Q: What does r2SCAN+rVV10 give for In5P3S3 [Pmm2]?
A: The average Bader volume of In is 20.4 Å^3, the average Bader volume of P is 29.2 Å^3 and the average Bader volume of S is 33.0 Å^3.

Q: What does r²SCAN give for Sr2Zn3Al5 [Ibam]?
A: The average Bader volume of Sr is 19.1 Å^3, the average Bader volume of Zn is 24.9 Å^3 and the average Bader volume of Al is 19.0 Å^3.

Q: What does r²SCAN give for CuTi2O2(PO4)2 [P2_1/c]?
A: The average Bader volume of Cu is 9.9 Å^3, the average Bader volume of Ti is 7.2 Å^3, the average Bader volume of P is 2.7 Å^3 and the average Bader volume of O is 14.6 Å^3.

Task: estimate the r2SCAN+U result for NaMnCrF6 [P321].
Answer: average Bader volume of Na 8.2 Å^3, average Bader volume of Mn 10.3 Å^3, average Bader volume of Cr 7.5 Å^3 and average Bader volume of F 15.0 Å^3